Computed values

scalar-relativistic r2SCAN run on single gas-phase pair of neutral Fe and Ge atoms, lowest state identified, negative values mean the germanium end is negative finished: dipole moment at R = 1.2 Å = 0.99 D, dipole moment at R = 1.3 Å = 0.43 D, dipole moment at R = 1.4 Å = -0.19 D, dipole moment at R = 1.5 Å = -0.77 D, dipole moment at R = 1.6 Å = -1.22 D, dipole moment at R = 1.8 Å = -1.28 D
ωB97M-V without VV10//ωB97X-D3(BJ) run on gaseous Zr(NH2)2(NMe2), name: diamido(dimethylamido)zirconium finished: dipole moment = 0.30 D
scalar-relativistic r2SCAN run on single gas-phase pair of neutral Y and Cs atoms, lowest state identified, negative values mean the cesium end is negative finished: dipole moment at R = 2.4 Å = 3.81 D, dipole moment at R = 2.6 Å = 4.94 D, dipole moment at R = 2.8 Å = 5.68 D, dipole moment at R = 3 Å = 6.15 D, dipole moment at R = 3.25 Å = 6.64 D
ωB97M-V without VV10//ωB97X-D3(BJ) run on gaseous MoO2(OH)2, name: dihydroxodioxomolybdenum finished: dipole moment = 2.39 D
PBE0-D3(BJ) run on gaseous Li(tfac), tfac: trifluoroacetylacetonato finished: dipole moment = 4.06 D, energy of the highest-lying occupied molecular orbital = -6.84 eV, calculated H-L gap = 5.35 eV, zero point energy = 239.2 kJ/mol, S⦵(298 K) = 420 J/(mol K), harmonic frequency of the strongest IR band = 1688 cm^-1
rev-vdW-DF2 run on gaseous CuC5F3H9O5P, the monomer of Cu4(C3H9O3P)4(O2CCF3)4 (C3H9O3P has SMILES COP(OC)OC), from the crystal with space group P-1, 2 formula units per primitive cell, an ordered model of a disordered crystal finished: dipole moment = 9.30 D, lowest harmonic vibrational frequency = 10 cm^-1
ωB97X-D3(BJ) run on gaseous Si(OH)(OSiH3)2(N(CH3)2) finished: dipole moment = 1.75 D
PBE0-D3(BJ) run on gaseous GaCl2 finished: dipole moment = 1.74 D, energy of the highest-lying occupied molecular orbital = -7.15 eV, calculated H-L gap = 2.98 eV, zero point energy = 5.3 kJ/mol, S⦵(298 K) = 302 J/(mol K), harmonic frequency of the strongest IR band = 412 cm^-1
rev-vdW-DF2 run on gaseous GaC7ClH18N2, the monomer of Ga2(C7H17N2)2Cl2H2 (C7H17N2 has SMILES CN(C)CC(C)(C)C[NH-]), from the crystal with space group P21/c, 2 formula units per primitive cell finished: dipole moment = 4.76 D
ωB97M-V without VV10//ωB97X-D3(BJ) run on gaseous HfEt(NMe2), name: (dimethylamido)(ethyl)hafnium (remark: the spin-orbit correction may lower a closed shell slightly too much) finished: dipole moment = 1.40 D
ωB97X-D3(BJ) run on gaseous RhH(EtCp)Cl(CO) finished: dipole moment = 5.44 D
PBE0-D3(BJ) run on gaseous [LaCl3]2 finished: dipole moment = 0.00 D, energy of the highest-lying occupied molecular orbital = -9.09 eV, calculated H-L gap = 6.52 eV, zero point energy = 16.0 kJ/mol, S⦵(298 K) = 531 J/(mol K), harmonic frequency of the strongest IR band = 332 cm^-1
PBE0-D3(BJ) run on gaseous [GaF]2 finished: dipole moment = 0.00 D, energy of the highest-lying occupied molecular orbital = -7.02 eV, calculated H-L gap = 5.69 eV, zero point energy = 9.5 kJ/mol, S⦵(298 K) = 322 J/(mol K), harmonic frequency of the strongest IR band = 370 cm^-1
rev-vdW-DF2 run on gaseous In(hfac)(Me)2, from the crystal with space group I41/a, 8 formula units per primitive cell, an ordered model of a disordered crystal (remark: a free molecule has an imaginary mode) finished: dipole moment = 2.93 D, average indium–oxygen bond length = 2.250 Å, average indium–carbon bond length = 2.142 Å
rev-vdW-DF2 run on gaseous IrF6, from the crystal with space group Pnma, 4 formula units per primitive cell finished: dipole moment = 0.00 D, lowest harmonic vibrational frequency = 197 cm^-1, average iridium–fluorine bond length = 1.874 Å
ωB97M-V without VV10//ωB97X-D3(BJ) run on gaseous As(OEt)2, name: diethoxoarsenic finished: dipole moment = 1.04 D